Calculated properties

* amorphous HfO2 with 6.7 OH per nm², reaction Hf(NMe2)4 → HfC8H24N4(H)* (in which the surface's O-H bond parts, with what it took from the surface in brackets; Hf(NMe2)4 = tetrakis(dimethylamido)hafnium) at a full inhibitor layer of imidazole (bound by imidazole + OH* → C3H3N2* + H2O; 3.3 per nm²), less one molecule per cell,, 1.19 nm² cell, gas at 10 Pa: transition-state theory on optB88-vdW//r2SCAN+rVV10 (remark: not checked against measurements; from a constrained structure, not a true saddle; one patch of a glass that a learned potential made; the product can fall back, so it assumes a further step that takes 1 s; with estimated vibrations) log10 of the net rate per site in s⁻¹, ignoring competing reactions (150 °C) 3.3, log10 of the net rate per site in s⁻¹, ignoring competing reactions (250 °C) 0.3, log10 of the net rate per site in s⁻¹, ignoring competing reactions (350 °C) -3.1